Calculated properties

Compound  Symmetry  Case  Theory  Remark  Result  measured
rocksalt CaO (110)  Fm-3m  3.4 Å thin film  HSE06@PBE  -  CBM depth below vacuum 1.3 eV  CaO (Fm-3m): electron affinity = 1 eV
cubic Fe  Fm-3m  -  PBE  doubtful  density of states within about 0.2 eV of the Fermi energy 1.602 states/eV per atom; ⟨vF⟩ 3.768 10⁵ m/s  -
trigonal CO2 (0001)  P3221  6.1 Å thin film  HSE06@PBE  -  theoretical minimum direct band gap 7.474 eV  -
monoclinic In2SeS  Pm  -  r2SCAN+D3(BJ)  -  volume 28 Å^3/atom  -
cubic ReO3  -  neutral vacancy on the rhenium sublattice, 32-atom host supercell  PBEsol  doubtful  density of states within about 0.4 eV of the Fermi energy 0.294 states/eV per atom  -
cubic GaN  -  neutral vacancy on the gallium sublattice, 32-atom host supercell  HSE06@PBE  -  theoretical largest energy gap near the Fermi level 1.383 eV; theoretical highest occupied to lowest unoccupied eigenvalue gap 0.942 eV; cell spin magnetic moment 3 μ_B; largest atomic spin magnetic moment 0.226 μ_B  undoped GaN (zincblende, F-43m): band gap = 3.3 eV (direct)
tetragonal WGeSi (110)  I4mm  11.6 Å thin film  optB86b-vdW  -  density of states within about 0.2 eV of the Fermi energy 0.638 states/eV per atom  -
monoclinic PdNiSi2 (100)  P21  13.5 Å thin film  LDA  -  electron work function 5.0 eV  -
Pb3SiC2  -  neutral lead-on-silicon antisite defect in a sheet, 24-atom simulation cell, with respect to the elemental phases  PBEsol  -  energy of formation 1.3 eV  -
tetragonal In2AlAs3 (100)  I-4m2  4.3 Å thin film  HSE06@PBE  -  VBM depth below vacuum 5.6 eV  -
orthorhombic HfNb2CN2 (010)  Imm2  6.6 Å thin film  PBEsol  -  mean distance to the closest neighbouring atom 2.134 angstrom; extent of the slab's atomic coordinates along the surface normal 4.632 angstrom; closest atom–atom distance 2.027 angstrom  -
sudburyite (PdSb)  P63/mmc  (10-10) surface, 10.6 Å film  PBE  -  γ_surf 0.6 J/m²  -
PdPtTe2  P-3m1  -  PET-OMAD-S (machine-learned potential)  -  enthalpy of formation -0.3 eV per atom  -
cubic Cu (111)  Fm-3m  10.3 Å thin film  EAM (force field)  -  γ_surf 1.2 J/m²  Cu (fcc, Fm-3m): mean surface energy = 1.75 J/m²
Ga2Al3P5  Cm  neutral Ga vacancy (site 1 of 2), 30-atom cell, from the pure elements  r2SCAN  -  energy of formation 4.9 eV  -
trigonal LaYO3  P3m1  -  PBEsol  -  a-axis lattice constant 3.784 angstrom; cell parameter along the c axis 17.70 angstrom  -